In5AsSb4 (I-4m2), (100) surface, 9.3 Å film | r2SCAN | electron affinity (EA) 4.00 eV
alpha-quartz SiO2 (P3221), (0001) surface, 5.5 Å film | PBE+D3(BJ) | valence band maximum below the vacuum level 8.25 eV; vs measured: SiO2 (amorphous): ionisation energy = 9.4 eV
HAlSe2 (Pnma) | PBEsol | lattice parameter along the a axis 14.07 Å | cell length b 3.627 Å | cell length c 5.968 Å
Al3Ag (Pm-3m) | PBEsol | ρ_calc 4.776 g/cm³ | mean distance to the closest neighbouring atom 2.852 Å | lattice parameter along the a axis 4.034 Å | mean separation ⟨d⟩ between aluminum and its 12 closest neighbors 2.852 Å | mean separation ⟨d⟩ between silver and its 12 closest neighbors 2.852 Å
CoCu (No. 187) | MEAM (force field) | incompressibility 197 GPa
ordered Cs₀.₈Rb₀.₂F (No. 12), (010) slab, 8.5 Å film | PBE | electron affinity (EA) 0.86 eV
ordered NaAgSe₀.₂₅S₀.₂₅Te₀.₅ (No. 107), neutral Te vacancy defect, 24-atom cell, from the pure elements | LDA (remark: doubtful: it includes the strain energy of another functional's geometry) | formation energy E_f 2.15 eV
BaBiO₂Cl (No. 63), (100) slab, 11.6 Å film | LDA | mean distance to the closest neighbouring atom 2.402 Å | distance between the top and bottom atomic planes of the slab 11.85 Å | closest atom–atom distance 2.056 Å
MgAl₂TiO₆ (No. 164) | r2SCAN | calculated gap between the highest occupied and lowest unoccupied levels 0.058 eV
Li₄AuCuSb₂ (No. 160), (112̄0) slab, 11.3 Å film | HSE06+D3(BJ) | calculated min. direct gap 0.442 eV
ordered LiTa₀.₅Nb₀.₅O₃ (No. 148), substitutional W impurity at the Nb site, 1 in 4 | revPBE (remark: doubtful: it includes the strain energy of another functional's geometry) | substitution energy 2.32 eV
ZrMo2O8 (P-3m1), sheet, 1 layer | PBE+D3(BJ) | cleavage energy 0.45 J/m2
CoCuAl (No. 216), (110) slab, 9.7 Å film | PBEsol (remark: doubtful) | distance between the top and bottom atomic planes of the slab 8.569 Å
Pd (Fm-3m), (001) surface, 17.4 Å film | PBEsol | electron work function 5.22 eV; vs measured: Pd (Fm-3m): work function = 5.1 eV (approximate value, as contact metal)
ZrTaNbMo₃C₆ (No. 6) | PBE | density of states within about 0.4 eV of the Fermi energy 0.422 states/eV per atom
WSTe (No. 160), nanosheet, 2 layers | PBE (remark: doubtful) | electron affinity (EA) 5.68 eV